{"formula": "adsorbate-free W(110)", "case": "one impact of a neutral 50 eV Ar atom, incident along the normal, aimed at a point 0.1 Å from the highest W atom, on a line that passes 0.10 Å from W at the top and 1.48 Å from W 2.1 Å below the top, slab at 0 K, depths below the host's highest atom, negative above it", "xc": "r²SCAN molecular dynamics", "remark": "one trajectory, not a mean", "kinetic energy of the slab (at 391.3 fs) [eV]": 6.08}
{"formula": "adsorbate-free Pt(111)", "case": "one impact of a neutral 6.8 eV Xe atom, incident at 45° from the normal, on a line that passes 1.53 Å from Pt at the top and 1.54 Å from Pt at the top, slab at 0 K, depths below the host's highest atom, negative above it", "xc": "r²SCAN molecular dynamics", "remark": "one trajectory, not a mean", "kinetic energy of the slab (at 117.6 fs) [eV]": 0.47, "kinetic energy of the slab (at 134.5 fs) [eV]": 1.34, "kinetic energy of the slab (at 190.3 fs) [eV]": 1.12, "kinetic energy of the slab (at 243.3 fs) [eV]": 0.87, "kinetic energy of the slab (at 295.6 fs) [eV]": 0.98, "kinetic energy of the slab (at 348.1 fs) [eV]": 1.35}
{"formula": "bare Cu(111)", "case": "one impact of a neutral 35 eV Ar atom, incident along the normal, on a line that passes 0.71 Å from Cu at the top and 1.90 Å from Cu at the top, slab at 0 K, depths below the host's highest atom, negative above it", "xc": "r²SCAN molecular dynamics", "remark": "one trajectory, not a mean", "kinetic energy of the slab (at 1 fs) [eV]": 0.00, "kinetic energy of the slab (at 6 fs) [eV]": 0.00, "kinetic energy of the slab (at 11 fs) [eV]": 0.00, "kinetic energy of the slab (at 16 fs) [eV]": 0.00, "kinetic energy of the slab (at 21.3 fs) [eV]": 0.42, "kinetic energy of the slab (at 25.2 fs) [eV]": 6.15}
{"formula": "single layer of MoS2", "case": "one impact of a neutral 25 eV He atom, incident along the normal, aimed at a point 0.1 Å from the highest Mo atom, on a line that passes 1.77 Å from S at the top and 1.80 Å from S at the top, slab at 0 K, depths below the host's highest atom, negative above it", "xc": "r²SCAN molecular dynamics", "remark": "one trajectory, not a mean", "kinetic energy of the slab (at 12.5 fs) [eV]": 2.93, "kinetic energy of the slab (at 14.9 fs) [eV]": 3.29, "kinetic energy of the slab (at 17.1 fs) [eV]": 3.21, "kinetic energy of the slab (at 19.1 fs) [eV]": 2.95, "kinetic energy of the slab (at 21.2 fs) [eV]": 2.63, "kinetic energy of the slab (at 64.7 fs) [eV]": 1.90}